DFT results

r2SCAN+rVV10 predicts that the band of the Si-H stretch of SiH bonded to Ge and two Si (one mode per cell) at the reacting site before the step GeH3* → GeH* + H2(g) (at two bonded surface atoms (Ge-GeH3 and Ge-H)) on otherwise H-terminated Si(110) (A_cell = 1.3 nm²) has a harmonic frequency of 2149 cm-1, a fundamental frequency in the Morse oscillator model of 2070 cm-1 and a harmonic frequency ω of the deuterated analog (D for H) of 1546 cm-1.